Computed values

CH3OH* → CH2OH* + H* on Ru(0001) precovered with 1.3 dmpd nm⁻², 1.59 nm² cell, dmpd: 2,4-dimethylpentadienyl by rev-vdW-DF2 (remark: this method missed its lab check on clean surfaces' barriers; any barrier to entering the layer is left out) → transition-state energy relative to the gas-phase reactant 0.04 eV
HCHO(a) → HCO(a) + H(a) on the Mo(110) surface with a preadsorbed bromine density of 6.2 atoms/nm², 1.12 nm² cell by rev-vdW-DF2 (remark: this method missed its lab check on clean surfaces' barriers; any barrier to entering the layer is left out) → transition-state energy relative to the gas-phase reactant -1.42 eV